Calculated properties

ωB97M-V//ωB97X-D3(BJ) run on gaseous Au(PMe3), name: (trimethylphosphine)gold finished: proportion of Au 6s character in the vertically ionised molecular orbital = 59 %, proportion of P 3p character in the vertically ionised molecular orbital = 14 %, proportion of P 3s character in the vertically ionised molecular orbital = 9 %, proportion of Au 5d character in the vertically ionised molecular orbital = 5 %, fraction of the vertically ionized orbital outside the occupied free-atom shells = 9 %, root-mean-square (RMS) radius of the orbital from which the electron is removed in vertical ionization = 2.1 Å